Formula  Space group  Case  Functional  Remark  Result
cubic lanthanum ferrite  -  at p = 4 GPa  WC  -  computed VBM–CBM gap 0.0 eV
trigonal Pb3Ge13  P3m1, no. 156  +0.75% [1-100]/[0001] shear strain  LAK  doubtful: it includes the strain energy of another functional's geometry  E_strain 0.137 meV per atom
monoclinic Ge3SiO8  P2/m, no. 10  (100) in-plane biaxial strain of +1%  DFT-LDA  -  harmonic average of the effective mass of holes over crystal directions 1.291 m0
orthorhombic ZnZr2NiIn  Cmmm, no. 65  at p = 5 GPa  DFT (PBE)  -  length of lattice vector a 10.12 angstrom; cell length b 10.25 angstrom; length of lattice vector c 3.413 angstrom; ρ_calc 7.904 g/cm^3; average distance from each atom to its closest neighbor 2.606 angstrom; shortest Zr nearest-neighbour distance 2.570 angstrom